We ran r2SCAN with a full core hole on the O atom (of those within 4 Å) whose 1s level changes most at an O vacancy (charge +2) in reduced-density amorphous InGaZnO4 (ρ = 4.75 g cm⁻³) (remark: such values missed their lab check; a learned potential made the glass; some sites aren't minima in HSE06; some sites include a lasting rearrangement of the glass) and found that its shift of the onset of the O K-edge absorption (relative to the same atom without the defect, mean over 36 sites) is -0.13 eV, its shift of the onset of the O K-edge absorption (relative to the same atom without the defect, lowest of 36 sites) is -1.16 eV, its shift of the onset of the O K-edge absorption (relative to the same atom without the defect, highest of 36 sites) is 0.81 eV, its scatter (1σ) of the shift of the onset of the O K-edge absorption (over 36 sites) is 0.51 eV, its shift of the onset of the O K-edge absorption (relative to the same atom without the defect, mean over the 3 sites where it's bonded to 2 Ga and 1 Zn) is 0.41 eV and its shift of the onset of the O K-edge absorption (relative to the same atom without the defect, mean over the 5 sites where it's bonded to 2 In and 1 Ga) is -0.44 eV. When an O atom (neighbours In at 2.15 Å (which has 5 O), In at 2.16 Å (5 O), In at 2.27 Å (4 O), In at 2.33 Å (6 O); 2.94 Å from the defect) at an O vacancy (charge 0; the missing O was bonded to 3 In; nearest metals In at 1.9 Å, In at 2.0 Å, In at 2.3 Å, In at 2.5 Å and In at 3.4 Å) in In2O3 with an amorphous structure is calculated with LAK with a full core hole on r2SCAN geometries (remark: such values missed their lab check; a learned potential made the glass; it may ionize in a larger cell; includes a lasting rearrangement of the glass), the shift of the onset of the O K-edge absorption (relative to the same atom without the defect) is 0.35 eV and the shift of the centroid of the O K-edge absorption (relative to the same atom without the defect) is -0.04 eV. When a hydroxyl's O at interstitial H (charge +1) in amorphous indium gallium zinc oxide with an atomic ratio of In:Ga:Zn = 1:3:6 is calculated with r2SCAN with half a core hole (remark: such values missed their lab check; a learned potential made the glass; some sites aren't minima in HSE06; some sites include a lasting rearrangement of the glass), the shift of the onset of the O K-edge absorption (relative to the same atom without the defect, mean over the 3 sites where it's bonded to 1 In and 1 Zn) is 2.05 eV, the shift of the onset of the O K-edge absorption (relative to the same atom without the defect, mean over the 6 sites where it's bonded to 1 In and 2 Zn) is 1.79 eV, the shift of the onset of the O K-edge absorption (relative to the same atom without the defect, mean over the 8 sites where it's bonded to 3 Zn) is 2.09 eV, the shift of the centroid of the O K-edge absorption (relative to the same atom without the defect, mean over 31 sites) is 1.39 eV, the shift of the centroid of the O K-edge absorption (relative to the same atom without the defect, lowest of 31 sites) is 0.88 eV and the shift of the centroid of the O K-edge absorption (relative to the same atom without the defect, highest of 31 sites) is 1.88 eV. When an O atom (neighbours Zn at 2.00 Å (which has 4 O), Zn at 2.08 Å (6 O), In at 2.11 Å (5 O), In at 2.16 Å (5 O); 2.46 Å from the defect) at an O vacancy (charge +2; the missing O was bonded to 2 In and 1 Zn; nearest metals In at 2.3 Å, Zn at 2.6 Å, Zn at 2.8 Å, In at 2.9 Å and Zn at 3.2 Å) in amorphous indium gallium zinc oxide with an atomic ratio of In:Ga:Zn = 2:1:2 is calculated with LAK with a full core hole on r2SCAN geometries (remark: such values missed their lab check; a learned potential made the glass), the shift of the onset of the O K-edge absorption (relative to the same atom without the defect) is -0.61 eV and the shift of the centroid of the O K-edge absorption (relative to the same atom without the defect) is -0.44 eV. We ran r2SCAN with a full core hole on an O atom (neighbours Ga at 1.88 Å (which has 5 O), Ga at 2.02 Å (6 O), In at 2.17 Å (6 O), In at 2.33 Å (6 O); 2.68 Å from the defect) at an O vacancy (charge +2; the missing O was bonded to 1 In and 2 Ga; nearest metals Ga at 2.1 Å, In at 2.1 Å, Ga at 2.2 Å, Ga at 2.6 Å and Ga at 3.4 Å) in amorphous ternary oxide containing indium and gallium in a mole ratio of 1 to 2 (remark: such values missed their lab check; a learned potential made the glass; includes a lasting rearrangement of the glass) and found that its shift of the onset of the O K-edge absorption (relative to the same atom without the defect) is 0.03 eV and its shift of the centroid of the O K-edge absorption (relative to the same atom without the defect) is -0.35 eV. We ran LAK with a full core hole on r2SCAN geometries on an O atom (neighbours Zn at 2.01 Å (which has 3 O), In at 2.05 Å (6 O), Zn at 2.09 Å (4 O), In at 2.18 Å (6 O); 2.76 Å from the defect) at an O vacancy (charge 0; the missing O was bonded to 1 In and 2 Zn; nearest metals Zn at 1.6 Å, Zn at 1.6 Å, In at 1.8 Å, In at 3.1 Å and In at 3.6 Å) in amorphous ternary oxide containing indium and zinc in a mole ratio of 5 to 1 (remark: such values missed their lab check; a learned potential made the glass) and found that its shift of the onset of the O K-edge absorption (relative to the same atom without the defect) is -0.15 eV and its shift of the centroid of the O K-edge absorption (relative to the same atom without the defect) is 0.01 eV. When the O atom (of those within 4 Å) whose 1s level changes most at an O vacancy (charge 0) in amorphous In-Ga-Zn oxide (In:Ga:Zn = 2:3:1) is calculated with LAK with a full core hole on r2SCAN geometries (remark: such values missed their lab check; a learned potential made the glass; some sites may ionize in a larger cell; some sites include a lasting rearrangement of the glass), the shift of the onset of the O K-edge absorption (relative to the same atom without the defect, mean over 32 sites) is -0.24 eV, the shift of the onset of the O K-edge absorption (relative to the same atom without the defect, lowest of 32 sites) is -1.20 eV, the shift of the onset of the O K-edge absorption (relative to the same atom without the defect, highest of 32 sites) is 0.54 eV, the scatter (1σ) of the shift of the onset of the O K-edge absorption (over 32 sites) is 0.41 eV, the shift of the onset of the O K-edge absorption (relative to the same atom without the defect, mean over the 6 sites where it's bonded to 2 In and 1 Ga) is -0.39 eV and the shift of the onset of the O K-edge absorption (relative to the same atom without the defect, mean over the 3 sites where it's bonded to 2 In, 1 Ga and 1 Zn) is 0.20 eV. When an O atom (neighbours In at 2.05 Å (which has 4 O), Zn at 2.08 Å (5 O), In at 2.20 Å (6 O), In at 2.26 Å (6 O); 1.77 Å from the defect) at an O vacancy (charge +2; the missing O was bonded to 4 In; nearest metals In at 2.0 Å, In at 2.2 Å, In at 2.3 Å, In at 2.3 Å and Ga at 3.4 Å) in amorphous indium gallium zinc oxide with an atomic ratio of In:Ga:Zn = 10:1:1 is calculated with r2SCAN with a full core hole (remark: such values missed their lab check; a learned potential made the glass), the shift of the onset of the O K-edge absorption (relative to the same atom without the defect) is -0.33 eV and the shift of the centroid of the O K-edge absorption (relative to the same atom without the defect) is -0.24 eV. We ran r2SCAN with a full core hole on an O atom (neighbours Ga at 1.90 Å (which has 4 O), Ga at 1.94 Å (4 O), Zn at 2.00 Å (4 O); 1.95 Å from the defect) at an O vacancy (charge +2; the missing O was bonded to 2 Ga and 1 Zn; nearest metals Zn at 1.8 Å, Ga at 2.1 Å, Ga at 2.6 Å, Zn at 3.0 Å and Ga at 3.3 Å) in amorphous ternary oxide containing gallium and zinc in a mole ratio of 2 to 1 (remark: such values missed their lab check; a learned potential made the glass) and found that its shift of the onset of the O K-edge absorption (relative to the same atom without the defect) is 0.03 eV and its shift of the centroid of the O K-edge absorption (relative to the same atom without the defect) is 0.26 eV. We ran r2SCAN with half a core hole on an O atom (neighbours Ga at 1.92 Å (which has 3 O), In at 2.13 Å (6 O), In at 2.16 Å (5 O); 3.0 Å from the defect) at an O vacancy (charge 0; the missing O was bonded to 3 In and 1 Ga; nearest metals Ga at 1.4 Å, In at 1.8 Å, In at 2.3 Å, In at 2.9 Å and Ga at 3.7 Å) in amorphous indium gallium zinc oxide with an atomic ratio of In:Ga:Zn = 3:2:1 (remark: such values missed their lab check; a learned potential made the glass; the structure isn't a minimum in HSE06) and found that its shift of the onset of the O K-edge absorption (relative to the same atom without the defect) is -0.70 eV and its shift of the centroid of the O K-edge absorption (relative to the same atom without the defect) is 0.06 eV. We ran r2SCAN with half a core hole on an O atom (neighbours Ga at 1.82 Å (which has 5 O), Zn at 1.89 Å (4 O), Zn at 1.99 Å (3 O); 2.48 Å from the defect) at an O vacancy (charge 0; the missing O was bonded to 2 Ga and 2 Zn; nearest metals Zn at 1.6 Å, Ga at 1.6 Å, Zn at 2.2 Å, Ga at 2.3 Å and Ga at 3.2 Å) in amorphous ternary oxide containing gallium and zinc in a mole ratio of 5 to 1 (remark: such values missed their lab check; a learned potential made the glass) and found that its shift of the onset of the O K-edge absorption (relative to the same atom without the defect) is -0.41 eV and its shift of the centroid of the O K-edge absorption (relative to the same atom without the defect) is -0.79 eV. When an O atom (neighbours Ga at 1.84 Å (which has 4 O), Zn at 1.99 Å (4 O), In at 2.11 Å (6 O); 2.58 Å from the defect) at an O vacancy (charge 0; the missing O was bonded to 2 Ga and 1 Zn; nearest metals Ga at 1.5 Å, Ga at 1.6 Å, Zn at 2.2 Å, Zn at 3.6 Å and Zn at 3.6 Å) in amorphous indium gallium zinc oxide with an atomic ratio of In:Ga:Zn = 1:4:1 is calculated with r2SCAN with a full core hole (remark: such values missed their lab check; a learned potential made the glass), the shift of the onset of the O K-edge absorption (relative to the same atom without the defect) is 0.11 eV and the shift of the centroid of the O K-edge absorption (relative to the same atom without the defect) is -0.16 eV.